| compound | space group | functional | result |
|---|---|---|---|
| MoSb₂Se | P2₁/c | r²SCAN | mean Bader basin volume (Mo) 15.0 Å³; mean Bader basin volume (Sb) 30.3 Å³; mean Bader basin volume (Se) 26.0 Å³ |
| BaRh₂Zn₂ | Fddd | r²SCAN | density 7.58 g/cm³ |
| NbO-type tungsten mononitride | - | r²SCAN | interband ε2 (0.5 eV) 0.80; interband ε2 (0.75 eV) 0.94; interband ε2 (1 eV) 7.1; interband ε2 (1.25 eV) 8.5; interband ε2 (1.5 eV) 12; interband ε2 (2 eV) 16 |
| K2HoWO4(PO4) | Ibca | r²SCAN | mean Bader basin volume (K) 20.2 Å³; mean Bader basin volume (Ho) 12.4 Å³; mean Bader basin volume (W) 12.0 Å³; mean Bader basin volume (P) 2.7 Å³; mean Bader basin volume (O) 16.9 Å³ |
| Rb2KAu3Bi2 | R-3m | r2SCAN+rVV10 | formation energy -0.39 eV per atom |
| Zr₅Te | C2/m | r²SCAN | volume 22.9 Å³ per atom |
| CsMgInCl₆ | P312 | r2SCAN+rVV10 | hole mass (in the ab plane) 4.4 m_e |
| La₆Sb₂TeSe₃ | C2/m | r2SCAN+rVV10 | states at the Fermi level 0.44 per eV per atom |